crystal  space group  system  functional  remark  result
SrMgZnGe₂  I4̄m2, no. 119  (100) facet, 6.6 Å thick layer  HSE06  doubtful  mean density of states in a window of roughly ±0.2 eV centred on E_F 0.377 states/eV per atom
Ba₂Ag₃In₆  P6̄2m, no. 189  (101̄0) facet, 7.4 Å thick layer  HSE06  doubtful  mean density of states in a window of roughly ±0.2 eV centred on E_F 0.247 states/eV per atom
InBi₂Se₄  R3̄m, no. 166  two-dimensional crystal, number of layers: 1  LDA+SOC  -  mean density of states in a window of roughly ±0.2 eV centred on E_F 0.632 states/eV per atom
NbAu₂Zn₃  P4/mmm, no. 123  (110) facet, 8.1 Å thick layer  HSE06  -  mean density of states in a window of roughly ±0.2 eV centred on E_F 0.277 states/eV per atom
RuCo2Ni3Al6  P2/m  (100) surface, 6.0 Å film  PBEsol  -  mean density of states in a window of roughly ±0.2 eV centred on E_F 0.707 states/eV per atom; largest atomic spin magnetic moment 0.000 Bohr magnetons
NiB₄  R3̄m, no. 166  (112̄0) facet, 10.1 Å thick layer  PBEsol  -  mean density of states in a window of roughly ±0.2 eV centred on E_F 0.231 states/eV per atom
WRu3  I4/mmm  (100) surface, 7.6 Å film  HSE06  -  mean density of states in a window of roughly ±0.2 eV centred on E_F 0.758 states/eV per atom
Ti₂HfMoC₄  C2/m, no. 12  (010) facet, 7.7 Å thick layer  PBEsol  -  mean density of states in a window of roughly ±0.2 eV centred on E_F 0.380 states/eV per atom
AlB2-type YB2  P6/mmm  -  r²SCAN+D3(BJ)  -  mean density of states in a window of roughly ±0.2 eV centred on E_F 0.286 states/eV per atom; Fermi-surface average of v_F 6.497 10⁵ m/s
Hf₃Ti₂In₃  P6₃/mcm, no. 193  (101̄0) facet, 14.2 Å thick layer  HSE12s  -  mean density of states in a window of roughly ±0.2 eV centred on E_F 0.952 states/eV per atom
TiNiSi  P6̄2m, no. 189  (101̄0) facet, 5.2 Å thick layer  BEEF-vdW  -  mean density of states in a window of roughly ±0.2 eV centred on E_F 1.204 states/eV per atom
Sc₆Ag₅Sn  -  thin (001)-oriented layer, thickness ≈ 7 Å, indexed as {110} in the underlying cubic cell, Cu substituted for the outermost Ag  r²SCAN  doubtful  mean density of states in a window of roughly ±0.2 eV centred on E_F 1.047 states/eV per atom
SrRu₂Ge₂  Fddd, no. 70  (001) facet, 9.7 Å thick layer  LDA  -  mean density of states in a window of roughly ±0.2 eV centred on E_F 0.570 states/eV per atom
Zr₆AlAs₂  P6̄2m, no. 189  (101̄0) facet, 12.7 Å thick layer  r²SCAN+D3(BJ)  -  mean density of states in a window of roughly ±0.2 eV centred on E_F 0.911 states/eV per atom
TiNiCuAl  F-43m  -  PBEsol  -  mean density of states in a window of roughly ±0.2 eV centred on E_F 0.510 states/eV per atom; Fermi-surface average of v_F 3.160 10⁵ m/s; Hill-averaged shear modulus G_H 67.89 GPa; Young's modulus (Voigt–Reuss–Hill average) 179.2 GPa; C11 209.8 GPa; C12 143.2 GPa
Sc3NiC4  Immm  (100) surface, 3.4 Å film  PBEsol  -  mean density of states in a window of roughly ±0.2 eV centred on E_F 0.546 states/eV per atom
Mn₂IrSi  F4̄3m, no. 216  (110) facet, 4.1 Å thick layer  HISS  -  mean density of states in a window of roughly ±0.2 eV centred on E_F 0.268 states/eV per atom; spin polarisation of the electronic states near the Fermi level 53.82 %; largest atomic spin magnetic moment 4.432 Bohr magnetons
Zr₂Ge  I4/mmm, no. 139  (100) facet, 7.8 Å thick layer  HSE06  -  mean density of states in a window of roughly ±0.2 eV centred on E_F 0.880 states/eV per atom
YScCu₂  P4/mmm, no. 123  (110) facet, 4.7 Å thick layer  r²SCAN+SOC  doubtful  mean density of states in a window of roughly ±0.2 eV centred on E_F 1.011 states/eV per atom
YPd₃Au₄  Immm, no. 71  (100) facet, 9.9 Å thick layer  HSE06  -  mean density of states in a window of roughly ±0.2 eV centred on E_F 0.274 states/eV per atom
Pd3AuBi6Sb2  R-3  (0001) surface, 7.9 Å film  MS-B86bl  doubtful: the cells may differ in a second way, such as a distortion that only some of them made, so their differences needn't come from the stated change  mean density of states in a window of roughly ±0.2 eV centred on E_F 0.499 states/eV per atom
Sc4PdNi3  R-3m  (10-10) surface, 5.2 Å film  LDA  -  mean density of states in a window of roughly ±0.2 eV centred on E_F 0.743 states/eV per atom
YIrPtSi2  P4/nmm  (100) surface, 8.2 Å film  r²SCAN  -  mean density of states in a window of roughly ±0.2 eV centred on E_F 0.497 states/eV per atom
Sr₂Au  Pnnm, no. 58  (001) facet, 11.2 Å thick layer  r²SCAN  -  mean density of states in a window of roughly ±0.2 eV centred on E_F 0.597 states/eV per atom
Ag₅Al₂  R3̄m, no. 166  (0001) facet, 15.8 Å thick layer  r²SCAN  -  mean density of states in a window of roughly ±0.2 eV centred on E_F 0.267 states/eV per atom
BaCuSi  P4/nmm  (100) surface, 6.2 Å film  HSE12+SOC  -  mean density of states in a window of roughly ±0.2 eV centred on E_F 0.360 states/eV per atom
Ti₂ZnN MAX phase  -  (101̄0) facet, 10.3 Å thick layer  r²SCAN  -  mean density of states in a window of roughly ±0.2 eV centred on E_F 0.612 states/eV per atom
Mo₄BSi  P4/mcc, no. 124  (101) facet, 5.5 Å thick layer  r²SCAN  -  mean density of states in a window of roughly ±0.2 eV centred on E_F 0.588 states/eV per atom
ZrNi₂Sn  P6₃/mmc, no. 194  -  r²SCAN+rVV10  -  mean density of states in a window of roughly ±0.2 eV centred on E_F 0.652 states/eV per atom
YScAg₄  P4/mmm, no. 123  (101) facet, 10.0 Å thick layer  vdW-DF3-opt2  -  mean density of states in a window of roughly ±0.2 eV centred on E_F 0.576 states/eV per atom
MgPd₅Ag₄  P4/mmm, no. 123  (110) facet, 6.7 Å thick layer  HISS  doubtful: the cells may differ in a second way, such as a distortion that only some of them made, so their differences needn't come from the stated change  mean density of states in a window of roughly ±0.2 eV centred on E_F 0.165 states/eV per atom
ordered CoGa₀.₂Al₀.₈  P4/mmm, no. 123  -  HSE06  -  mean density of states in a window of roughly ±0.2 eV centred on E_F 0.230 states/eV per atom